Calculated properties

Formula & Space group & Case & Method & Result & measured \\
\hline
MgCoNi2C & P4/mmm & - & AM05 & density of states within about 0.2 eV of the Fermi energy 0.692 states/eV per atom & - \\
La2ScCu & P4mm & on the lattice of La2ScAg & LDA & density of states within about 0.2 eV of the Fermi energy 1.363 states/eV per atom; average Fermi velocity 2.695 10⁵ m/s & - \\
La-Zn-Al compound LaZnAl & Imm2 & biaxial ε$_{∥}$ = -1%, (001) plane & r2SCAN & density of states within about 0.2 eV of the Fermi energy 0.470 states/eV per atom; E$_{strained}$ − E$_{unstrained}$ 1.847 meV per atom; average in-plane stress (σ$_{xx}$ + σ$_{yy}$)/2 (tensile > 0) -1.215 GPa & - \\
inverse Heusler SnRuMn$_{2}$ & - & - & SCAN & density of states within about 0.2 eV of the Fermi energy 0.433 states/eV per atom; average Fermi velocity 3.804 10⁵ m/s; spin polarization ratio near the Fermi energy 17.77 %; highest spin magnetic moment among all atomic sites 3.891 μB & - \\
ZrGe & Cmcm & - & r2SCAN & density of states within about 0.2 eV of the Fermi energy 0.335 states/eV per atom; average Fermi velocity 4.075 10⁵ m/s; direction-averaged ω$_{p}$ 3.374 eV; orientationally averaged ρλ figure of merit 24.46 10⁻¹⁶ Ω m²; energy per atom referenced to the Fm$\bar{3}$m structure -9.16 meV per atom & - \\
Fe-Sn compound Fe$_{5}$Sn & P$\bar{3}$m1 & - & optB88-vdW & density of states within about 0.2 eV of the Fermi energy 0.797 states/eV per atom; spin polarization ratio near the Fermi energy -26.72 %; highest spin magnetic moment among all atomic sites 2.434 μB & - \\
Ga$_{3}$BP$_{3}$Sb & P3m1 & - & N12 & density of states within about 0.2 eV of the Fermi energy 0.143 states/eV per atom & - \\
niobium nickel germanide (NbNi$_{6}$Ge) & P$\bar{6}$m2 & - & r2SCAN & density of states within about 0.2 eV of the Fermi energy 0.412 states/eV per atom & - \\
tantalum hafnium molybdenum sulfide (TaHfMoS$_{6}$) & P3m1 & keeping the TaTiMoS$_{6}$ lattice & r²SCAN+D3(BJ) & density of states within about 0.2 eV of the Fermi energy 0.314 states/eV per atom & - \\
LaNiSi2 & R-3m & - & optB86b-vdW & density of states within about 0.2 eV of the Fermi energy 0.400 states/eV per atom; average Fermi velocity 5.251 10⁵ m/s & - \\
Zr$_{2}$CSb & P6$_{3}$/mmc & - & WC & density of states within about 0.2 eV of the Fermi energy 0.523 states/eV per atom & - \\
CaIrAl4Si2 & P4/mmm & - & r²SCAN+SOC & density of states within about 0.2 eV of the Fermi energy 0.187 states/eV per atom & - \\
erbium manganese silicide (ErMn$_{2}$Si$_{2}$) & I4/mmm & - & PBEsol & density of states within about 0.2 eV of the Fermi energy 1.869 states/eV per atom; spin polarization ratio near the Fermi energy -72.64 %; highest spin magnetic moment among all atomic sites 2.568 μB & ordered moment = 8.9 μB (for Er) \\
Mg-Ga-Pd compound MgGaPd$_{2}$ & Fm$\bar{3}$m & - & HSE06 & density of states within about 0.2 eV of the Fermi energy 0.323 states/eV per atom; average Fermi velocity 10.66 10⁵ m/s & - \\
Ca-Pt-Sn compound Ca$_{2}$Pt$_{3}$Sn & R$\bar{3}$m & - & r2SCAN & density of states within about 0.2 eV of the Fermi energy 0.447 states/eV per atom; direction-averaged ω$_{p}$ 5.100 eV; unscreened plasma energy in the basal plane 4.034 eV; ħω_p,c 6.744 eV; orientationally averaged ρλ figure of merit 13.10 10⁻¹⁶ Ω m²; bulk resistivity × MFP, basal plane 18.76 10⁻¹⁶ Ω m² & - \\
Ge$_{4}$C & R3m & biaxial ε$_{∥}$ = +1%, (0001) plane & GFN1-xTB (tight binding) & density of states within about 0.2 eV of the Fermi energy 0.132 states/eV per atom; E$_{strained}$ − E$_{unstrained}$ 1.690 meV per atom; average in-plane stress (σ$_{xx}$ + σ$_{yy}$)/2 (tensile > 0) 1.341 GPa & - \\